First-principles data

HSE run on Al2S2Se in Imm2, #44, lattice parameters set to Ga2S2Se values finished: calculated smallest direct gap = 2.172 eV